When Heusler Ni₂MnSb is calculated with LDA (VWN), the D(E) averaged from about 0.2 eV below to about 0.2 eV above EF is 0.586 states/eV per atom, the mean magnitude of the group velocity on the Fermi surface is 4.343 10⁵ m/s, the spin polarization around the Fermi energy is -9.81 % and the maximum atom-resolved spin moment is 3.470 μB.
We ran PBEsol on InPd₅ (P6̄m2) and found that its D(E) averaged from about 0.2 eV below to about 0.2 eV above EF is 1.513 states/eV per atom, its Voigt–Reuss–Hill shear modulus is 35.67 GPa, its modulus of elasticity (Hill average) is 99.93 GPa, its stiffness matrix element C11 is 190.7 GPa, its stiffness matrix element C12 is 149.6 GPa and its stiffness matrix element C13 is 140.7 GPa.
We ran r²SCAN on TaPt5 (Cmmm) (at 8 GPa) and found that its D(E) averaged from about 0.2 eV below to about 0.2 eV above EF is 0.675 states/eV per atom.
We ran r²SCAN on MoWAl4 (Cmmm) and found that its D(E) averaged from about 0.2 eV below to about 0.2 eV above EF is 0.802 states/eV per atom.